crystal; space group; system; functional; calculated energy band gap [eV]
IrTe5; -; (010) film, around 8 angstroms thick, outermost tellurium swapped out for selenium; LDA; 0.00
tetragonal In5YLa4; P4/mmm; -; GGA-PBEsol; 0.00